Si, interstitial scandium (Sc_i), charge +2, spin 1/2, about C3v symmetry, nucleus: Si with 4 Si at 2.34 to 2.48 Å and 1 Sc at 2.83 Å, 2.83 Å from the atom with the most spin, mean of 3 alike
functional: r2SCAN on HSE06 geometries
net spin on the atom (in its Voronoi cell): 0.069 electrons